Computed values

## Ca4La2As3O2 in I4/mmm
DFT-r2SCAN results
interband contribution to ε2 at 0.5 eV: 0.44
interband contribution to ε2 at 0.75 eV: 3.4
interband contribution to ε2 at 1 eV: 1.4
interband contribution to ε2 at 1.25 eV: 0.66
interband contribution to ε2 at 1.5 eV: 0.54
interband contribution to ε2 at 2 eV: 1.7

## Ag4ScCa3 in No. 123
DFT-r2SCAN results
interband contribution to ε2 at 3 eV: 4.2
interband contribution to ε2 at 5 eV: 3.8

## HfTiAg2Ge4 in P4mm
DFT-r2SCAN results
interband contribution to ε2 at 3 eV: 16
interband contribution to ε2 at 5 eV: 10

## Ca2SrP in No. 166
r2SCAN+rVV10 results
interband contribution to ε2 at 0.5 eV: 24
interband contribution to ε2 at 0.75 eV: 20
interband contribution to ε2 at 1 eV: 15
interband contribution to ε2 at 1.25 eV: 11
interband contribution to ε2 at 1.5 eV: 8.0
interband contribution to ε2 at 2 eV: 4.2

## SnAu9Ca2 in No. 166
DFT-r2SCAN results
interband contribution to ε2 at 0.5 eV: 82
interband contribution to ε2 at 0.75 eV: 77
interband contribution to ε2 at 1 eV: 68
interband contribution to ε2 at 1.25 eV: 32
interband contribution to ε2 at 1.5 eV: 21
interband contribution to ε2 at 2 eV: 12

## La4S7 in I-42m
DFT-r2SCAN results
interband contribution to ε2 at 3 eV: 1.9
interband contribution to ε2 at 5 eV: 7.9

## ZrPdGa2 in P4/mmm
DFT-r2SCAN results
interband contribution to ε2 at 0.5 eV: 32
interband contribution to ε2 at 0.75 eV: 43
interband contribution to ε2 at 1 eV: 29
interband contribution to ε2 at 1.25 eV: 21
interband contribution to ε2 at 1.5 eV: 18
interband contribution to ε2 at 2 eV: 15

## TaRb2Po3O12 in No. 166
DFT-r2SCAN results
interband contribution to ε2 at 3 eV: 3.1
interband contribution to ε2 at 5 eV: 1.4

## Ru3La2Ge5 in No. 72
DFT-r2SCAN results
interband contribution to ε2 at 3 eV: 15
interband contribution to ε2 at 5 eV: 12

## Mg5AgIn8 in I-4
DFT-r2SCAN results
interband contribution to ε2 at 0.5 eV: 156
interband contribution to ε2 at 0.75 eV: 133
interband contribution to ε2 at 1 eV: 91
interband contribution to ε2 at 1.25 eV: 66
interband contribution to ε2 at 1.5 eV: 50
interband contribution to ε2 at 2 eV: 23

## InPtCoSc in No. 216
DFT-r2SCAN results
interband contribution to ε2 at 0.5 eV: 35
interband contribution to ε2 at 0.75 eV: 9.4
interband contribution to ε2 at 1 eV: 12
interband contribution to ε2 at 1.25 eV: 34
interband contribution to ε2 at 1.5 eV: 26
interband contribution to ε2 at 2 eV: 15

## PdAg6Au5 in Immm
DFT-r2SCAN results
interband contribution to ε2 at 3 eV: 6.8
interband contribution to ε2 at 5 eV: 4.6

## Sc3SnO in P4/mbm
DFT-r2SCAN results
interband contribution to ε2 at 3 eV: 12
interband contribution to ε2 at 5 eV: 8.4

## GaZnMg5 in No. 123
DFT-r2SCAN results
interband contribution to ε2 at 3 eV: 7.1
interband contribution to ε2 at 5 eV: 1.2

## Sc4AgAu3 in R-3m
DFT-r2SCAN results
interband contribution to ε2 at 0.5 eV: 85
interband contribution to ε2 at 0.75 eV: 31
interband contribution to ε2 at 1 eV: 12
interband contribution to ε2 at 1.25 eV: 7.2
interband contribution to ε2 at 1.5 eV: 7.0
interband contribution to ε2 at 2 eV: 5.7

## Al8RhY2 in No. 123
DFT-r2SCAN results
interband contribution to ε2 at 0.5 eV: 27
interband contribution to ε2 at 0.75 eV: 21
interband contribution to ε2 at 1 eV: 22
interband contribution to ε2 at 1.25 eV: 31
interband contribution to ε2 at 1.5 eV: 26
interband contribution to ε2 at 2 eV: 24

## Sn4CuIrLa2 in No. 38
DFT-r2SCAN results
interband contribution to ε2 at 0.5 eV: 54
interband contribution to ε2 at 0.75 eV: 42
interband contribution to ε2 at 1 eV: 28
interband contribution to ε2 at 1.25 eV: 25
interband contribution to ε2 at 1.5 eV: 22
interband contribution to ε2 at 2 eV: 17

## RhRuSrSb2 in No. 119
DFT-r2SCAN results
interband contribution to ε2 at 0.5 eV: 18
interband contribution to ε2 at 0.75 eV: 27
interband contribution to ε2 at 1 eV: 28
interband contribution to ε2 at 1.25 eV: 19
interband contribution to ε2 at 1.5 eV: 19
interband contribution to ε2 at 2 eV: 17

## Pd2La5Ge5 in No. 12
DFT-r2SCAN results
interband contribution to ε2 at 0.5 eV: 39
interband contribution to ε2 at 0.75 eV: 41
interband contribution to ε2 at 1 eV: 35
interband contribution to ε2 at 1.25 eV: 26
interband contribution to ε2 at 1.5 eV: 20
interband contribution to ε2 at 2 eV: 15

## MoRh5 in Cmmm
DFT-r2SCAN results
interband contribution to ε2 at 0.5 eV: 177
interband contribution to ε2 at 0.75 eV: 122
interband contribution to ε2 at 1 eV: 92
interband contribution to ε2 at 1.25 eV: 84
interband contribution to ε2 at 1.5 eV: 71
interband contribution to ε2 at 2 eV: 47

## BiPd6Hf in No. 123
DFT-r2SCAN results
interband contribution to ε2 at 3 eV: 18
interband contribution to ε2 at 5 eV: 7.8

## Ga4ZnLa5 in No. 123
DFT-r2SCAN results
interband contribution to ε2 at 0.5 eV: 26
interband contribution to ε2 at 0.75 eV: 26
interband contribution to ε2 at 1 eV: 44
interband contribution to ε2 at 1.25 eV: 49
interband contribution to ε2 at 1.5 eV: 36
interband contribution to ε2 at 2 eV: 24

## Ga3Zn4Ca2Si in No. 115
DFT-r2SCAN results
interband contribution to ε2 at 3 eV: 19
interband contribution to ε2 at 5 eV: 6.0

## Sn3Ni12Nb in No. 123
DFT-r2SCAN results
interband contribution to ε2 at 3 eV: 13
interband contribution to ε2 at 5 eV: 8.0